DFT results

crystal; case; theory; remark; result
N at the Σ13(510)[001] symmetric tilt GB in bcc Mo; interstitial solute, areal density 1.32 nm⁻²; r²SCAN + Landauer transport; "this method missed its lab check on pure metals' clean boundaries; may not be converged"; "ΔRA relative to the clean boundary 0.066 fΩ m²; area-normalized resistance 0.654 fΩ m²; mean electron reflectance 44.7 %; area-normalized Landauer conductance 0.6827 ×10¹⁵ S/m²"
O impurity at an interstitial site in the Σ75 asymmetric GB of fcc Ir, θ = 52.2°, (3 -4 0)/(2 -11 10); site no. 1 of 132 in order of increasing energy from a machine-learning potential, 0.9 solutes per nm²; r²SCAN + Landauer transport; this method missed its lab check on pure metals' clean boundaries; "ΔRA relative to the clean boundary 0.023 fΩ m²; area-normalized resistance 0.610 fΩ m²; mean electron reflection probability for incidence from the (3 -4 0) grain 55.6 %; mean electron reflection probability for incidence from the (2 -11 10) grain 54.9 %; area-normalized Landauer conductance 0.9056 ×10¹⁵ S/m²"